According to RPBE at r²SCAN's lattice, Mg on Al's site next to interstitial H in rhombohedral LaAlO3 (space group R-3c) (charge 0, C1 symmetry) (remark: may depend on the cell's size and k-points) has a bond length H-O (at the defect) of 0.996 Å, a distance H···O (to the nearest acceptor that the defect's H faces) of 1.694 Å and a bond length Mg-H (at the defect) of 1.900 Å.